Simulation summary

VNi<sub>3</sub>Te<sub>8</sub> (C2/m), atomically thin sheet, 2 layers by rVV10 -> average nearest-neighbor distance ⟨d<sub>NN</sub>⟩ 2.622 Å, distance between the outermost atomic planes 9.036 Å, average interlayer spacing 5.740 Å
Y<sub>3</sub>Sb<sub>2</sub>As (Immm) by GGA-PBEsol -> D(E) averaged from about 0.4 eV below to about 0.4 eV above E<sub>F</sub> 0.167 states/eV per atom
(0001)-oriented beta-trisilicon tetranitride surface, 5.9 Å film by PW91 -> EA 4.01 eV; vs measured: Si3N4 (amorphous): electron affinity 2 eV
NbWCN (Pmm2) by revPBE -> D(E) averaged from about 0.4 eV below to about 0.4 eV above E<sub>F</sub> 0.124 states/eV per atom